## W3VS8 (space group Imm2), +1% [100] uniaxial strain
PBE+D3(BJ) results
density of states within about 0.4 eV of the Fermi level: 0.237 states/eV per atom
energy relative to the unstrained cell: 1.132 meV/atom
uniaxial stress, positive in tension: 2.182 GPa

## InAlN2 (space group Pmc2_1), +2.4% biaxial strain parallel to (001)
PET-OMat-S (machine-learned potential) results
remark: without LO-TO splitting
top optical phonon: 672 cm⁻¹

## Ag2CeYSe4 (space group C2/m), cell parameters taken from Na2CeYSe4
PBEsol results
largest spin moment on one atom: 0.920 μB

## Zn3SSe2 (space group I-4m2), -3% [001] uniaxial strain
Stillinger-Weber (force field) results
volume: 21.7 Å³ per atom